{"compound": "CaGe4O9", "space_group": "No. 5", "method": "r2SCAN", "Ge 4s orbital occupancy per atom": 0.6, "DOS-weighted average of E − E_VBM over occupied Ge 4s states [eV]": -7.28, "Ge 4p orbital occupancy per atom": 1.0, "DOS-weighted average of E − E_VBM over occupied Ge 4p states [eV]": -4.08, "O 2p orbital occupancy per atom": 5.0, "DOS-weighted average of E − E_VBM over occupied O 2p states [eV]": -2.25}
{"compound": "Ba2Pd3Al9", "space_group": "C2/c", "method": "r2SCAN", "Ba 5p orbital occupancy per atom": 5.9, "barium 5p band centre (filled states only, Fermi level at zero) [eV]": -13.12, "Pd 4d orbital occupancy per atom": 9.3, "palladium 4d band centre (filled states only, Fermi level at zero) [eV]": -3.85, "Al 3p orbital occupancy per atom": 2.3, "aluminum 3p band centre (filled states only, Fermi level at zero) [eV]": -3.19}
{"compound": "ScYOSe2", "space_group": "No. 129", "method": "r2SCAN", "Y 4d orbital occupancy per atom": 1.3, "DOS-weighted average of E − E_VBM over occupied Y 4d states [eV]": -3.00, "Sc 3d orbital occupancy per atom": 1.5, "DOS-weighted average of E − E_VBM over occupied Sc 3d states [eV]": -2.51, "O 2p orbital occupancy per atom": 4.9, "DOS-weighted average of E − E_VBM over occupied O 2p states [eV]": -2.70}
{"compound": "Ag-Zn-Ga compound Ag3Zn8Ga2", "space_group": "No. 166", "method": "r2SCAN", "Ga 4p orbital occupancy per atom": 2.8, "gallium 4p band centre (filled states only, Fermi level at zero) [eV]": -3.86}
{"compound": "barium manganese silver phosphide BaMnAgP", "space_group": "No. 129", "method": "r2SCAN", "P 3p orbital occupancy per atom": 4.5, "phosphorus 3p band centre (filled states only, Fermi level at zero) [eV]": -3.83}
{"compound": "La-Rh-Cu-Ga compound LaRhCuGa2", "space_group": "No. 129", "method": "r2SCAN", "La 5d orbital occupancy per atom": 2.1, "lanthanum 5d band centre (filled states only, Fermi level at zero) [eV]": -2.59, "La 4f orbital occupancy per atom": 0.2, "lanthanum 4f band centre (filled states only, Fermi level at zero) [eV]": -1.76, "Rh 4d orbital occupancy per atom": 8.3, "rhodium 4d band centre (filled states only, Fermi level at zero) [eV]": -2.55}
{"compound": "KNa2Hg4", "space_group": "I4/mmm", "method": "r2SCAN", "K 3p orbital occupancy per atom": 6.0, "potassium 3p band centre (filled states only, Fermi level at zero) [eV]": -15.39, "Hg 5d orbital occupancy per atom": 10, "mercury 5d band centre (filled states only, Fermi level at zero) [eV]": -7.57}
{"compound": "LuTiO3", "space_group": "Pnma", "method": "r2SCAN+U", "Lu 5d orbital occupancy per atom": 1.2, "DOS-weighted average of E − E_VBM over occupied Lu 5d states [eV]": -5.60, "Lu 4f orbital occupancy per atom": 14, "DOS-weighted average of E − E_VBM over occupied Lu 4f states [eV]": -4.74, "Ti 3d orbital occupancy per atom": 2.1, "DOS-weighted average of E − E_VBM over occupied Ti 3d states [eV]": -3.62}
{"compound": "C7H8O3", "space_group": "No. 2", "method": "r2SCAN+rVV10", "C 2p orbital occupancy per atom": 2.7, "DOS-weighted average of E − E_VBM over occupied C 2p states [eV]": -5.30, "H 1s orbital occupancy per atom": 0.7, "DOS-weighted average of E − E_VBM over occupied H 1s states [eV]": -5.68, "O 2p orbital occupancy per atom": 4.4, "DOS-weighted average of E − E_VBM over occupied O 2p states [eV]": -4.59}
{"compound": "ytterbium copper silicide Yb3Cu4Si4", "space_group": "No. 71", "method": "r2SCAN", "Yb 5d orbital occupancy per atom": 2.3, "ytterbium 5d band centre (filled states only, Fermi level at zero) [eV]": -3.54, "Yb 4f orbital occupancy per atom": 13.5, "ytterbium 4f band centre (filled states only, Fermi level at zero) [eV]": -0.85, "Cu 3d orbital occupancy per atom": 9.7, "copper 3d band centre (filled states only, Fermi level at zero) [eV]": -3.34}
{"compound": "Sr6Pd5", "space_group": "Immm", "method": "r2SCAN", "Pd 4d orbital occupancy per atom": 9.7, "palladium 4d band centre (filled states only, Fermi level at zero) [eV]": -2.48}
{"compound": "SnCs2Po3", "space_group": "No. 12", "method": "r2SCAN+rVV10", "Cs 5p orbital occupancy per atom": 6.0, "DOS-weighted average of E − E_VBM over occupied Cs 5p states [eV]": -8.70, "Sn 5s orbital occupancy per atom": 1.4, "DOS-weighted average of E − E_VBM over occupied Sn 5s states [eV]": -7.32, "Sn 5p orbital occupancy per atom": 2.3, "DOS-weighted average of E − E_VBM over occupied Sn 5p states [eV]": -3.50}
{"compound": "nickel palladium boride NiPdB", "space_group": "No. 11", "method": "r2SCAN", "Ni 3d orbital occupancy per atom": 8.8, "nickel 3d band centre (filled states only, Fermi level at zero) [eV]": -2.36, "Pd 4d orbital occupancy per atom": 9.2, "palladium 4d band centre (filled states only, Fermi level at zero) [eV]": -3.35, "B 2p orbital occupancy per atom": 2.6, "boron 2p band centre (filled states only, Fermi level at zero) [eV]": -5.78}
{"compound": "Ba-Ir-Pd compound Ba8IrPd3", "space_group": "No. 21", "method": "r2SCAN", "Ba 5p orbital occupancy per atom": 6.0, "barium 5p band centre (filled states only, Fermi level at zero) [eV]": -14.06, "Ir 5d orbital occupancy per atom": 8.9, "iridium 5d band centre (filled states only, Fermi level at zero) [eV]": -1.76, "Pd 4d orbital occupancy per atom": 9.7, "palladium 4d band centre (filled states only, Fermi level at zero) [eV]": -2.70}
{"compound": "magnesium iridium gallium silicide Mg2Ir5GaSi2", "space_group": "No. 127", "method": "r2SCAN", "Si 3p orbital occupancy per atom": 2.9, "silicon 3p band centre (filled states only, Fermi level at zero) [eV]": -5.33}
{"compound": "C20H12FeN8Pt", "space_group": "No. 2", "method": "r2SCAN+rVV10", "Fe 3d orbital occupancy per atom": 6.5, "DOS-weighted average of E − E_VBM over occupied Fe 3d states [eV]": -1.10, "Pt 5d orbital occupancy per atom": 8.6, "DOS-weighted average of E − E_VBM over occupied Pt 5d states [eV]": -3.80, "C 2p orbital occupancy per atom": 2.6, "DOS-weighted average of E − E_VBM over occupied C 2p states [eV]": -5.65}